{"compound": "monoclinic HfTiSn₂S₅Se₃", "space_group": "Pm", "method": "PET-OMAD-S (machine-learned potential)", "remark": "doubtful: it includes the strain energy of another functional's geometry", "mixing enthalpy with respect to Pm Ti₂Sn₂S₅Se₃ and Pm Hf₂Sn₂S₅Se₃ [meV/atom]": -2.493}